Simulation summary

Task: estimate the rev-vdW-DF2 result for the reaction Hf(CH3O)(MeCp)2(NH)* + H* → Hf(MeCp)2(NH)* + CH3OH* on Hf/N-terminated HfN(100) (remark: this method missed its lab check; a much lower path may exist; only an estimate, as no saddle converged).
Answer: activation barrier from the separately adsorbed reactants 2.92 eV

Q: What does rev-vdW-DF2 give for the reaction Ru(acac)2(CO)2* + O* → Ru(CH3C(O)CHC(CH2)O)(acac)(CO)2* + OH* on Ru(10-15) (acac: acetylacetonate) (remark: this method missed its lab check; a lower path, on which other bonds change too, may exist; the barrier may be far too high, as the path may not begin at the reactant's lowest pose)?
A: The activation barrier from the separately adsorbed reactants is 1.61 eV.

Q: What does rev-vdW-DF2 give for the reaction MoO2(acac)2* + H* → MoO2(acac)* + Hacac* on Mo(111) (Hacac: acetylacetone (enol), acac: acetylacetonate) (remark: this method missed its lab check; probably too high; only an estimate, as no saddle converged)?
A: The activation barrier from the separately adsorbed reactants is 1.03 eV.

Task: estimate the RPBE//rev-vdW-DF2 result for H2O_ad + I_ad → HI_ad + OH_ad on HfSi(210) (Si-terminated, b < c < a) (remark: a lower minimum lies just before the saddle).
Answer: activation barrier from the separately adsorbed reactants 1.08 eV

Task: estimate the optB88-vdW//rev-vdW-DF2 result for the NH3* + O* → NH2* + OH* step on the Si-terminated ZrSi2 (021) surface (cell axes ordered c < a < b) (remark: the same calculation in rev-vdW-DF2 missed its lab check).
Answer: activation barrier from the separately adsorbed reactants 0.68 eV

Q: What does rev-vdW-DF2 give for Cl abstraction by adsorbed Al(CH3CH(CH2)CH3)3 from CuCl* to form Al(CH3CH(CH2)CH3)3Cl* and Cu* over θ phase CuAl2(101) terminated by Al and Cu (remark: this method missed its lab check; only an estimate, as no saddle converged)?
A: The activation barrier from the separately adsorbed reactants is 0.51 eV.

Q: What does r2SCAN+rVV10//rev-vdW-DF2 give for the hexagonal MoSi2(10-11) surface reaction MoI4(ad) + H(ad) → MoI3(ad) + HI(ad) (Si termination) (remark: the same calculation in rev-vdW-DF2 missed its lab check; the surface itself rearranges; the path's real top is probably higher; only an estimate, as no saddle converged; further bonds break past the saddle)?
A: The activation barrier from the separately adsorbed reactants is 1.31 eV.

Task: estimate the optB88-vdW//rev-vdW-DF2 result for SiF* + H* → HF* + Si* on Pt(111) (remark: the same calculation in rev-vdW-DF2 missed its lab check).
Answer: activation barrier from the separately adsorbed reactants 2.07 eV